Simulation summary

[r2SCAN+rVV10] clean p(2×2)-reconstructed Si(100) surface with asymmetric (buckled) dimers after uptake of 13.5 Br atoms/nm², 1.18 nm² surface cell (remark: a rebuilt layer, which a real surface needn't reach; from a provisional projection): ICOHP_avg,before of retained Si–Si back bonds for surface Si that ends up bonded to 1 added Br = -5.46 eV, mean ICOHP of the intact Si–Si back bonds after modification, for surface Si bonded to 1 added Br = -5.46 eV